Calculated properties

gas-phase dissociative ionization e⁻ + Fe(CO)4(NCMe) → Fe(CO)4⁺ + MeCN + 2 e⁻, NCMe: acetonitrile by B2GP-PLYP-D3(BJ)//ωB97X-D3(BJ) (remark: not checked against measurements; the double hybrid and the other functionals disagree; a ground state's spin is unsure) → thermochemical threshold energy at 0 K 9.96 eV
gas-phase DEA reaction FeI2 + e⁻ → FeI + I⁻ by CCSD(T)//ωB97X-D3(BJ) (remark: not checked against measurements; a ground state's spin is unsure) → thermochemical threshold energy at 0 K 0.41 eV
gas-phase dissociative electron attachment e⁻ + nOctSH → CH3CH2CH2CH2CH2CH2CH2CH2S + H⁻, parent molecule: 1-octanethiol by CCSD(T)//ωB97X-D3(BJ) (remark: not checked against measurements) → thermochemical threshold energy at 0 K 2.94 eV
gas-phase dissociative electron attachment e⁻ + MgCp(SH) → Mg(SH) + Cp⁻ by r2SCAN-D4//ωB97X-D3(BJ) (remark: not checked against measurements) → thermochemical threshold energy at 0 K 1.74 eV